Calculated properties

Q: What does DD-RSH-CAM give for the Zn_Sn defect in rutile tin dioxide (space group P42/mnm)?
A: The distance from the Zn atom to its nearest neighbour, O (charge +2) is 1.88 Å, the displacement of the Zn atom from the lattice site (charge +2) is 0.92 Å, the distance from the Zn atom to its nearest neighbour, O (charge 0) is 1.96 Å, the displacement of the Zn atom from the lattice site (charge 0) is 0.28 Å, the distance from the Zn atom to its nearest neighbour, O (charge -1) is 2.03 Å and the displacement of the Zn atom from the lattice site (charge -1) is 0.13 Å.

Q: What does DD-RSH-CAM give for the Zn_Y defect in YAG (YAG)?
A: The distance from the Zn atom to its nearest neighbour, O (charge 0) is 2.04 Å, the displacement of the Zn atom from the lattice site (charge 0) is 0.60 Å, the distance from the Zn atom to its nearest neighbour, O (charge -1) is 2.20 Å and the displacement of the Zn atom from the lattice site (charge -1) is 0.02 Å.

Task: estimate the HSE06 result for the Zn_i defect in cubic yttrium oxide (space group Ia-3).
Answer: distance from the Zn atom to its nearest neighbour, O (charge +2) 1.91 Å, distance from the Zn atom to its nearest neighbour, O (charge 0) 2.14 Å and distance from the Zn atom to its nearest neighbour, O (charge -1) 1.98 Å

Q: What does DD-RSH-CAM give for the Zn_Ge defect in alpha-quartz germanium dioxide (space group P3121) (remark: this charge state isn't settled)?
A: The distance from the Zn atom to its nearest neighbour, O (charge +4) is 1.97 Å, the displacement of the Zn atom from the lattice site (charge +4) is 2.49 Å, the distance from the Zn atom to its nearest neighbour, O (charge +3) is 1.82 Å, the displacement of the Zn atom from the lattice site (charge +3) is 2.28 Å, the distance from the Zn atom to its nearest neighbour, O (charge +2) is 1.82 Å and the displacement of the Zn atom from the lattice site (charge +2) is 1.96 Å.

Task: estimate the r2SCAN result for the Zn_i defect in trigonal lithium niobate.
Answer: distance from the Zn atom to its nearest neighbour, O (charge +1) 1.99 Å

Task: estimate the r2SCAN result for Zn on Zr's site in ZrSiO4 (space group I41/amd).
Answer: distance from the Zn atom to its nearest neighbour, O (charge 0) 2.00 Å, displacement of the Zn atom from the lattice site (charge 0) 0.34 Å, distance from the Zn atom to its nearest neighbour, O (charge -1) 2.06 Å and displacement of the Zn atom from the lattice site (charge -1) 0.15 Å

Q: What does r2SCAN give for Zn on In's site in bixbyite In2O3 (space group Ia-3) (on the 24d site with 6 O neighbours at a mean 2.19 Å)?
A: The distance from the Zn atom to its nearest neighbour, O (charge +2) is 1.99 Å, the displacement of the Zn atom from the lattice site (charge +2) is 0.31 Å, the distance from the Zn atom to its nearest neighbour, O (charge +1) is 2.05 Å, the displacement of the Zn atom from the lattice site (charge +1) is 0.28 Å, the distance from the Zn atom to its nearest neighbour, O (charge 0) is 2.02 Å and the displacement of the Zn atom from the lattice site (charge 0) is 0.03 Å.

Q: What does r2SCAN give for Zn on Ce's site in ceria (CeO2) (space group Fm-3m)?
A: The distance from the Zn atom to its nearest neighbour, O (charge +1) is 2.00 Å, the displacement of the Zn atom from the lattice site (charge +1) is 0.74 Å, the distance from the Zn atom to its nearest neighbour, O (charge 0) is 2.01 Å, the displacement of the Zn atom from the lattice site (charge 0) is 0.59 Å, the distance from the Zn atom to its nearest neighbour, O (charge -2) is 2.05 Å and the displacement of the Zn atom from the lattice site (charge -2) is 0.64 Å.

Q: What does r2SCAN give for Zn on Pb's site in Pb2ZrTiO6 (space group R3m) (on the 3a site with 9 O neighbours at a mean 2.77 Å) (remark: this charge state isn't settled)?
A: The distance from the Zn atom to its nearest neighbour, O (charge +2) is 1.98 Å, the displacement of the Zn atom from the lattice site (charge +2) is 0.69 Å, the distance from the Zn atom to its nearest neighbour, O (charge +1) is 1.91 Å, the displacement of the Zn atom from the lattice site (charge +1) is 1.37 Å, the distance from the Zn atom to its nearest neighbour, O (charge 0) is 2.02 Å and the displacement of the Zn atom from the lattice site (charge 0) is 1.24 Å.

Task: estimate the HSE06 result for the Zn_i defect in monoclinic zirconia.
Answer: distance from the Zn atom to its nearest neighbour, O (charge +2) 1.92 Å and distance from the Zn atom to its nearest neighbour, O (charge 0) 1.92 Å

Task: estimate the r2SCAN result for the Zn_Sr defect in tausonite (strontium titanate).
Answer: distance from the Zn atom to its nearest neighbour, O (charge +2) 1.96 Å, displacement of the Zn atom from the lattice site (charge +2) 0.78 Å, distance from the Zn atom to its nearest neighbour, O (charge 0) 2.06 Å and displacement of the Zn atom from the lattice site (charge 0) 0.89 Å

Q: What does DD-RSH-CAM give for Zn on Sn's site in α-SnO (space group P4/nmm)?
A: The distance from the Zn atom to its nearest neighbour, O (charge 0) is 2.01 Å and the displacement of the Zn atom from the lattice site (charge 0) is 0.57 Å.

Task: estimate the DD-RSH-CAM result for the Zn_Zr defect in HZO (space group Cmmm).
Answer: distance from the Zn atom to its nearest neighbour, O (charge -2) 2.14 Å and displacement of the Zn atom from the lattice site (charge -2) 0.02 Å

Task: estimate the r2SCAN result for the Zn_Y defect in trigonal yttrium oxyfluoride (remark: this charge state isn't settled).
Answer: distance from the Zn atom to its nearest neighbour, O (charge +2) 2.00 Å and displacement of the Zn atom from the lattice site (charge +2) 0.62 Å

Task: estimate the r2SCAN result for Zn on Hf's site in HfSiO4 (space group I41/amd).
Answer: distance from the Zn atom to its nearest neighbour, O (charge 0) 2.00 Å, displacement of the Zn atom from the lattice site (charge 0) 0.33 Å, distance from the Zn atom to its nearest neighbour, O (charge -1) 2.06 Å, displacement of the Zn atom from the lattice site (charge -1) 0.16 Å, distance from the Zn atom to its nearest neighbour, O (charge -2) 2.12 Å and displacement of the Zn atom from the lattice site (charge -2) 0.00 Å

Task: estimate the r2SCAN result for the Zn_Ta defect in Aurivillius-phase strontium bismuth tantalate (space group Cmc21) (remark: this charge state isn't settled).
Answer: distance from the Zn atom to its nearest neighbour, O (charge -3) 1.98 Å and displacement of the Zn atom from the lattice site (charge -3) 0.11 Å

Task: estimate the r2SCAN result for the Zn_i defect in β-gallium oxide.
Answer: distance from the Zn atom to its nearest neighbour, O (charge +2) 1.83 Å

Q: What does DD-RSH-CAM give for the Zn_i defect in rutile titanium dioxide (space group P42/mnm)?
A: The distance from the Zn atom to its nearest neighbour, O (charge +2) is 1.87 Å and the distance from the Zn atom to its nearest neighbour, O (charge +1) is 1.87 Å.

Task: estimate the HSE06 result for the Zn_Be defect in wurtzite beryllium oxide (space group P63mc) (remark: this charge state isn't settled).
Answer: distance from the Zn atom to its nearest neighbour, O (charge 0) 1.87 Å, displacement of the Zn atom from the lattice site (charge 0) 0.01 Å, distance from the Zn atom to its nearest neighbour, O (charge -2) 1.97 Å and displacement of the Zn atom from the lattice site (charge -2) 0.16 Å

Task: estimate the r2SCAN result for the Zn_i defect in LiNbO3-type lithium tantalate (remark: the guest may have taken a host atom's site).
Answer: distance from the Zn atom to its nearest neighbour, O (charge +2) 1.98 Å

Q: What does DD-RSH-CAM give for the Zn_Si defect in quartz (silica) (space group P3221) (remark: this charge state isn't settled)?
A: The distance from the Zn atom to its nearest neighbour, O (charge +3) is 1.92 Å, the displacement of the Zn atom from the lattice site (charge +3) is 2.22 Å, the distance from the Zn atom to its nearest neighbour, O (charge +2) is 1.82 Å, the displacement of the Zn atom from the lattice site (charge +2) is 2.02 Å, the distance from the Zn atom to its nearest neighbour, O (charge 0) is 1.79 Å and the displacement of the Zn atom from the lattice site (charge 0) is 0.46 Å.

Task: estimate the r2SCAN result for the Zn_i defect in rock-salt magnesium oxide.
Answer: distance from the Zn atom to its nearest neighbour, O (charge 0) 1.99 Å